Computed values

monoclinic BiMnO₃ [C2/c, monoclinic] was studied in r2SCAN+rVV10, where its maximum local moment m_max equals 3.77 Bohr magnetons, its volume magnetization μ0M equals 0.78 T, its modulus of the electron spin polarization P(EF) equals 100 % and its energy advantage of parallel spin alignment over the best alternative arrangement equals 53 meV per magnetic atom. Measurements on it find a saturation moment per atom of 0.72 μB (monoclinic perovskite). Measurements on BiMnO3 (monoclinic perovskite, C2) find an ordered moment of 3.2 μB (for Mn, 20 K, neutron powder diffraction). Within r2SCAN meta-GGA, Ce2Sn5Bi [I4/mmm] is found to have a maximum local moment m_max of 0.98 Bohr magnetons and a modulus of the electron spin polarization P(EF) of 0.0 %. Within r2SCAN+rVV10, Rb₃AlSb₂ (rubidium aluminum antimonide) [Ibam, orthorhombic] is found to have a density ρ of 3.62 g/cc, an energy relative to competing phases of 3 meV atom⁻¹ and an E_coh of 2.52 eV atom⁻¹. Nb2O2N [P-3m1] was studied in r2SCAN+rVV10, where its magnetic moment equals 0.00 Bohr magnetons per atom.